Calculated properties

Formula	Symmetry	System	Functional	Remark	Result
Li2F	P-3m1	-	DFT-PBE	-	DOS within ~0.2 eV of EF 0.136 states/eV per atom
WNb intermetallic	Cmmm	-	DFT (LDA)	-	DOS within ~0.2 eV of EF 0.626 states/eV per atom; mean Fermi speed 7.523 10⁵ m/s
AuCu3Sn4 intermetallic	C2/m	(0 1 0) surface, 8.5 Å film	DFT (LDA)	-	DOS within ~0.2 eV of EF 0.456 states/eV per atom
Ti2CoCu intermetallic	P2_1/m	(0 1 0) surface, 4.5 Å film	DFT (LDA)	-	DOS within ~0.2 eV of EF 1.265 states/eV per atom
AuIn2	-	(110) film, about 9 Å thick, with Li for the outermost Au	WC	-	DOS within ~0.2 eV of EF 0.494 states/eV per atom
ordered Sn0.25Si0.25Ge0.5	R3m	-	DFT-PBEsol	-	DOS within ~0.2 eV of EF 0.055 states/eV per atom
hexagonal close-packed lead	-	(0001) surface, 8.8 Å film	DFT-PBEsol	-	DOS within ~0.2 eV of EF 0.938 states/eV per atom
CaF2-type cobalt disilicide	-	-	DFT-PBE	-	DOS within ~0.2 eV of EF 0.337 states/eV per atom; mean Fermi speed 7.596 10⁵ m/s
Sc2VN3 (scandium vanadium nitride)	P-3m1	(10-10) surface, 13.3 Å film	DFT-PBEsol	-	DOS within ~0.2 eV of EF 0.404 states/eV per atom
In	P63/mmc	(0001) surface, 8.1 Å film	DFT-PBEsol	-	DOS within ~0.2 eV of EF 0.509 states/eV per atom
LiCu3 intermetallic	I4/mmm	(1 0 0) surface, 7.3 Å film	PBEsol+D3(BJ)	doubtful	DOS within ~0.2 eV of EF 0.340 states/eV per atom
β-tin silicon	-	(0 0 1) surface, 6.6 Å film	DFT (LDA)	doubtful	DOS within ~0.2 eV of EF 0.410 states/eV per atom